Computed values

Q: What does DFT-PBEsol give for Al2AsInP2 (Imm2) (remark: doubtful)?
A: The hole eff. mass (directional harmonic avg.) is 0.526 m₀.

Task: estimate the r2SCAN+rVV10 result for a neutral O vacancy (site 2 of 12) in Li4Nb3Mn3Te2O16 (Cm) (28-atom cell) (remark: not the ground state; doubtful: the moment doesn't fit the electron count, so bands are partly filled on this k-mesh).
Answer: M_tot per cell 14.5 Bohr magnetons and largest single-site spin moment (m_max) 4.103 Bohr magnetons

Task: estimate the PET-OMAD-S (machine-learned potential) result for Al5AsP4 (Cm).
Answer: cell volume per atom 20.9 Å^3/atom

Task: estimate the DFT-PBE result for the CdNa2Si (110) surface (F-43m) (12.3 Å film).
Answer: WF 2.20 eV